Task: estimate the r2SCAN result for a Ga vacancy near the interface of SiO2 on GaN(1-100) (0.6 Å into the GaN from interface 2, at a site bonded to 3 N + 1 O, Fermi level at the VBM of GaN, against α-Ga) (remark: one site in one model; a nearby site is lower; a lower state of another sort isn't counted; not converged with the cell's size; not checked against measurements).
Answer: E^f (q = -2) 10.53 eV

Q: What does optB88-vdW//rev-vdW-DF2 give for Cu(C2H4) adsorbed on Al/Cu-terminated θ-CuAl2 (101) slab (remark: the same calculation in rev-vdW-DF2 missed its lab check)?
A: The E_form (ref. Cu(s), CH4(g), H2(g)) is 1.79 eV.

Q: What does HISS give for the oxygen vacancy near the interface between amorphous Al2O3 and ZnO(11-20) (1.7 Å inside amorphous Al2O3 from interface 1, site coordinated by 3 Al, Fermi level at the valence band maximum of ZnO, relative to O2 molecules) (remark: one site in one model; not checked against measurements)?
A: The E^f (q = +1) is 3.06 eV and the E^f (q = 0) is 6.65 eV.

Task: estimate the r2SCAN result for near-interfacial H_i defect in an a-Al2O3/a-SiO2 stack (4.7 Å from interface 1 in a-SiO2, bonded to 1 O for q = +1 and to 1 Si for q = -1, EF at the VBM of a-Al2O3, relative to H2 molecules) (remark: one site in one model; not converged with the cell's size; not checked against measurements).
Answer: E^f (q = -1) 4.32 eV